DFT results

When Sc2Hf3BP3 (P63/mcm) (gap: HSE06, wavelength: 365, period: 100, width: 30, height: 150) is calculated with PBEsol, with independent particles, the index of refraction of the film at 365 nm is 2.79 and the imaginary refractive index k of the film at 365 nm is 2.23. We ran r2SCAN+rVV10, from the Fermi surface on AcTe3 (Cmcm) and found that its mean plasma energy ħω_p is 5.74 eV.